DFT results

Formula  Space group  Case  Functional  Remark  Result
tetragonal ZrPt<sub>2</sub>Ag  I4/mmm  -  PET-OMat-S (machine-learned potential)  without LO-TO splitting  highest-frequency Γ mode without LO–TO splitting 193 1/cm
orthorhombic ZrRhNiCu  Pmmm  uniaxially strained by +1.5% along [001]  WC  -  average DOS within approximately ±0.2 eV of the Fermi level 0.267 states/eV per atom; avg. Fermi velocity v<sub>F</sub> 3.232 10⁵ m/s
tetragonal Nb<sub>3</sub>Mo<sub>2</sub>Rh  P4/mmm  -  HSE  -  theoretical E<sub>gap</sub> 0.0 eV
LaYPt2  Amm2  +1.6% biaxial strain in the (001) plane, other dimensions held  r²SCAN  without LO-TO splitting  highest-frequency Γ mode without LO–TO splitting 144 1/cm
Au2AgZn4  R-3m  on the lattice of Au2CuZn4  HSE  -  average DOS within approximately ±0.2 eV of the Fermi level 0.219 states/eV per atom
trigonal Cs<sub>2</sub>CaMnBr<sub>6</sub>  P-3m1  -  r²SCAN  -  max. atomic spin moment m<sub>s</sub> 4.609 μ_B
YScSi2O7  C2  -  rev-vdW-DF2  doubtful: it includes the strain energy of another functional's geometry  alloy formation enthalpy from the C2/m parent compounds Y<sub>2</sub>Si<sub>2</sub>O<sub>7</sub> and Sc<sub>2</sub>Si<sub>2</sub>O<sub>7</sub> -1.858 meV per atom
monoclinic Mg<sub>2</sub>ScWO<sub>6</sub>  C2/m  -  HSE  -  atomic volume 11 A^3/atom
tetragonal CaZnCuGe<sub>2</sub>  I-4m2  -  SevenNet-0 (machine-learned potential)  -  formation energy from the elements -0.4 eV per atom
cubic MgScIrPt  F-43m  -  r²SCAN  doubtful  average DOS within approximately ±0.2 eV of the Fermi level 0.298 states/eV per atom
dolomite-type SrMgC<sub>2</sub>O<sub>6</sub>  -  biaxial ε<sub>∥</sub> = -2%, (0001) plane  r²SCAN  -  lattice constant a 4.814 Å; lattice parameter c 16.87 Å; crystallographic density D<sub>x</sub> 3.412 g/cm3; mean nearest-neighbour distance 1.484 Å; min. Sr–1NN distance 2.527 Å; first-shell Sr bond distance (max.) 2.527 Å
Bi2S2Se  R-3m  +1.6% uniaxial strain along [1-100], other dimensions held  LDA  -  theoretical minimum vertical band gap 0.628 eV